At the r²SCAN level, the (100) surface of Cu2Ba2O3 [C2/m, No. 12] (thickness t = 6.5 Å) shows a surface energy per unit area of 0.55 J m-2.

At the r²SCAN level, the (100) surface of ScRhCu2 [I4/mmm] (3.7 Å film) shows a surface energy per unit area of 1.69 J m-2.

According to PBEsol, the (11-20) surface of Ni2La2GeSi [P-6m2, No. 187] (thickness t = 4.1 Å) has a surface energy per unit area of 1.43 J m-2.

According to HSEsol, the (001) surface of IrBaAs2 [Cmcm, No. 63] (thickness t = 6.8 Å) (remark: doubtful: it includes the strain energy of another functional's geometry) has a surface energy per unit area of 0.88 J m-2.

According to optB88-vdW, the (100) surface of ZrHf2C3 [I4/mmm, No. 139] (thickness t = 9.8 Å) (remark: doubtful: it includes the strain energy of another functional's geometry) has a surface energy per unit area of 3.83 J m-2.

At the r²SCAN level, the (100) surface of ZnBaGe3 [I4mm, No. 107] (thickness t = 9.4 Å) shows a surface energy per unit area of 0.53 J m-2.

According to r²SCAN, the (001) surface of Ni5GeAs2 [Immm, No. 71] (thickness t = 16.8 Å) has a surface energy per unit area of 1.10 J m-2.

At the HSE06 level, the (10-10) surface of Al3Ga2IrSc3 [P-62m, No. 189] (thickness t = 17.2 Å) (remark: doubtful: it includes the strain energy of another functional's geometry) shows a surface energy per unit area of 1.78 J m-2.

According to HSE06, the (100) surface of Al2La2Ge [Cmcm, No. 63] (thickness t = 4.1 Å) (remark: doubtful: it includes the strain energy of another functional's geometry) has a surface energy per unit area of 1.04 J m-2.

At the MACE-MPA-0 (machine-learned potential) level, the (11-20) surface of Y2C [P-3m1] (8.9 Å film) shows a surface energy per unit area of 1.12 J m-2.

At the PBEsol level, the (110) surface of CdMgSSe [P4/mmm, No. 123] (thickness t = 10.9 Å) shows a surface energy per unit area of 0.30 J m-2.

At the AM05 level, the (110) surface of Zn5ScMg4 [P4/mmm, No. 123] (thickness t = 6.9 Å) (remark: doubtful: it includes the strain energy of another functional's geometry) shows a surface energy per unit area of 1.16 J m-2.